Within PBEsol, Mo2Mn3Si [R-3m] is found to have a volume of 12 Å³ per atom. tetragonal TaZnGaSi [I-4m2] was studied in HSE06, where its elastic Debye temperature equals 412.9 K. MgCdZn4O6 [Pmm2] was studied in PET-OMat-S+D3(BJ) (machine-learned potential) (remark: without LO-TO splitting), where its highest zone-center phonon frequency equals 586 cm⁻¹. Within r2SCAN, monoclinic SnSi2Ge3 [Cm] is found to have a formation energy of 0.1 eV per atom. Within MACE-MPA-0 (machine-learned potential), hexagonal TiLi2 [P6/mmm] is found to have a bulk modulus of 29 GPa. Within MACE-MPA-0 (machine-learned potential), NaInSTe [Cc] is found to have a volume of 32 Å³ per atom. Within N12, hexagonal SrAuP [P63/mmc] (on the lattice of SrAuAs) (remark: without LO-TO splitting) is found to have a highest zone-center phonon frequency of 152 cm⁻¹. cubic LaSc3S4 [Pm-3m] (+0.75% biaxial strain in the (001) plane) was studied in HSE06, where its lowest optical phonon at the zone centre (negative if imaginary) equals 92.69 cm⁻¹. hcp nickel [P63/mmc] was studied in HSE12 (remark: without LO-TO splitting), where its highest zone-center phonon frequency equals 251 cm⁻¹. TaNb3CN3 [P4mm] was studied in HSE06, where its density of states within about 0.2 eV of the Fermi level equals 0.324 states/eV per atom. Within r2SCAN, rhombohedral Al5As2Sb3 [R3m] is found to have a hole mass (harmonic mean over directions) of 0.256 m_e. Zn6S2TeSe3 [P1] (-0.75% uniaxial strain along [001]) was studied in r2SCAN, where its energy relative to the unstrained cell equals 0.334 meV/atom and its uniaxial stress, positive in tension equals -0.630 GPa. Within PBEsol, triclinic MnNbVO6 [P1] (on the lattice of CuNbVO6) is found to have a lowest optical phonon at the zone centre (negative if imaginary) of 77.75 cm⁻¹. Within PBEsol, tetragonal MoRh2Cu [I4/mmm] is found to have a lowest optical phonon at the zone centre (negative if imaginary) of 164.2 cm⁻¹, a resistivity from phonons at 300 K (in the basal plane) of 12.82 μΩ cm, a resistivity from phonons at 300 K (along c) of 11.08 μΩ cm, an electron-phonon coupling constant λ of 0.320 and an electrons' mean free path at 300 K of 8.275 nm. Co3NiV2Si6 [Fmm2] was studied in PET-OMat-S (machine-learned potential), where its formation energy equals -0.5 eV per atom. NaKTe [P-62m] was studied in LDA (remark: doubtful: it includes the strain energy of another functional's geometry), where its formation energy equals -0.9 eV per atom. hexagonal Sc2SbP [P63/mmc] was studied in SCAN+rVV10, where its volume equals 22 Å³ per atom. Within MN15-L, tetragonal La2Cr4SiGe3C2 [I4mm] is found to have a density of states within about 0.4 eV of the Fermi level of 0.495 states/eV per atom, a spin polarisation near the Fermi level of 62.76 % and a largest spin moment on one atom of 2.722 μB. orthorhombic LaYGaSn [Amm2] was studied in r2SCAN, where its volume equals 28 Å³ per atom. Rb2ZrCl2Br4 [C2/m] was studied in HSE06, where its calculated band gap equals 4.0 eV. monoclinic InGa2BP4 [Cm] was studied in HSEsol+SOC, where its calculated band gap equals 1.3 eV. Within LDA, cubic La3YO [Pm-3m] (at 0.5 GPa) is found to have a volume of 25 Å³ per atom. tetragonal TiHfSb [I4mm] was studied in vdW-DF3-opt2, where its volume equals 20 Å³ per atom. Within SevenNet-l3i5 (machine-learned potential), rhombohedral Pb5S3Se2 [R-3m] is found to have an elastic constant C44 of 34.84 GPa, a Poisson's ratio (Hill average) of 0.297, a longitudinal speed of sound in a polycrystal of 3.266 km/s, a transverse speed of sound in a polycrystal of 1.755 km/s and an elastic Debye temperature of 191.5 K.